We ran r2SCAN on Sn replacing Al in CoNiCuAl [F-43m, No. 216] (1 of 8 replaced) and found that its cell length a is 5.664 Å, its mean dopant-site bond length (CN = 8) is 2.513 Å and its relative change in mean atomic volume is 1.944 %.
When Pt replacing Rh in CrRh3 [Pm-3m, No. 221] (Pt doping level: 8.33%) is calculated with r2SCAN, the cell length a is 3.794 Å, the mean dopant-site bond length (CN = 12) is 2.697 Å and the relative change in mean atomic volume is 0.567 %.
When Ta substituting for Nb (6-fold site) in LuAlNb2O8 [P1] (1 in 6) is calculated with HSE06, the cell length a is 3.858 Å, the b is 6.645 Å, the lattice parameter c is 6.780 Å, the mean dopant-site bond length (CN = 6) is 2.022 Å and the relative change in mean atomic volume is -0.032 %.
When Si replacing P (site 4 of 5) in In4Al2NP5 [Pm, No. 6] (1 of 10 replaced) is calculated with r2SCAN, the cell length a is 6.845 Å, the b is 3.952 Å, the lattice parameter c is 9.838 Å, the mean dopant-site bond length (CN = 4) is 2.511 Å and the relative change in mean atomic volume is 0.576 %.
We ran r2SCAN on KNaHg2Br6 [R-3, No. 148] and found that its cell length a is 7.164 Å and its lattice parameter c is 23.91 Å.
When Au replacing Mg in Mg2GaSbN4 [Pmn21, No. 31] (1 of 8 replaced) is calculated with r2SCAN, the cell length a is 6.554 Å, the b is 5.953 Å, the lattice parameter c is 5.345 Å, the mean dopant-site bond length (CN = 4) is 2.271 Å and the relative change in mean atomic volume is 1.534 %.
When Cl substituting for F (site 4 of 6) in BaBi2F12 [P-1] (1 in 24) is calculated with r2SCAN+D3(BJ), the cell length a is 5.067 Å, the b is 5.015 Å, the lattice parameter c is 9.466 Å, the average distance from the dopant site to its nearest neighbor is 2.359 Å and the relative change in mean atomic volume is 6.898 %.
When ScCuSnSe2Te [Cmcm, No. 63] is calculated with r2SCAN, the cell length a is 3.976 Å, the b is 13.57 Å, the lattice parameter c is 10.70 Å, the mass per unit volume is 5.899 g/cm^3, the ⟨d_NN⟩ is 2.614 Å and the minimum interatomic distance is 2.425 Å.
We ran r2SCAN on Al substituting for Cd (site 2 of 2) in Mg2Cd3S5 [R-3m] (1 in 9) and found that its cell length a is 3.781 Å, its lattice parameter c is 46.19 Å, its mean dopant-site bond length (CN = 6) is 2.500 Å and its relative change in mean atomic volume is -0.973 %.
We ran PBEsol on keatite (SiO2) [P43212, No. 96] and found that its cell length a is 7.534 Å and its lattice parameter c is 9.017 Å. In the lab, it shows a = 7.456, c = 8.604 Å (keatite, tetragonal).
We ran r2SCAN on Ag2Zn2TeO6 [C2/m, No. 12] and found that its cell length a is 5.334 Å, its b is 9.180 Å and its lattice parameter c is 6.297 Å.
We ran r2SCAN on Sb substituting for Si in Zr5Si3 [P-31m] (1 in 18) and found that its cell length a is 8.024 Å, its lattice parameter c is 5.578 Å, its mean dopant-site bond length (CN = 11) is 3.005 Å and its relative change in mean atomic volume is 0.938 %.